Computed values

Br₈Ge₂KY in P1̄ was studied in r2SCAN+rVV10, where its electron effective mass equals 0.94 m_e.
CMgN₂ in Pnma was studied in r2SCAN shifted to the HSE06 gap, where its lowest photon energy with direct absorption coefficient α_dir ≥ 1 μm⁻¹ equals 6.17 eV, its calculated energy difference ΔE (absorption onset minus band gap) equals 0.44 eV, its lowest photon energy with direct absorption coefficient α_dir ≥ 10 μm⁻¹ equals 6.83 eV, its α at 589 nm (direct transitions only) equals 0.00 per μm and its limiting efficiency of a 0.5-micrometre-thick solar cell based on the direct absorption spectrum equals 0.0 %.